Computed values

Calculations on K3Ag2AuF6 (space group C2/m) with r2SCAN+D3(BJ)-ATM (remark: without LO-TO splitting) yield a highest Γ-point phonon frequency of 526 cm-1.
With PET-MAD-S 1.6 (machine-learned potential), we obtain for InGa<sub>4</sub>P<sub>2</sub>Sb<sub>3</sub> (space group R3m) (pressurized to 4 GPa) (remark: without LO-TO splitting) a highest Γ-point phonon frequency of 381 cm-1.
Calculations on MoW<sub>3</sub>Ir<sub>2</sub>Ni<sub>2</sub> (space group Fmm2) with LDA (remark: doubtful: it includes the strain energy of another functional's geometry) yield a ΔH<sub>f</sub> of -0.14 eV atom⁻¹.
Calculations on Sr<sub>5</sub>MgO<sub>6</sub> (space group C2/m) (ε<sub>biax</sub> = +3% in the (100) plane) with r²SCAN yield a d<sub>max</sub> from Sr to its first coordination shell of 2.739 Å and a strain along the (100) plane normal of -2.004 %.